Calculated properties

PET-OMat-S (machine-learned potential) gives Na2Mn3P2Cl2 (C2/c) a formation energy per atom of -0.47 eV per atom.